C on O's site next to Zr on Hf's site in HfO2 (Pca21) (charge -1, spin 1/2, on the O site with 4 Hf at a mean 2.18 Å, about C1 symmetry, nucleus: O with 3 Hf at 2.02 to 2.16 Å, 2.84 Å from the atom with the most spin) was studied in r2SCAN on HSE06 geometries (remark: this charge is never the stable one; the electron may be partly the host's own), where its quadrupole coupling eQVzz/h of ¹⁷O equals 1.62 MHz and its net spin on the atom (in its Voronoi cell) equals 0.017 electrons.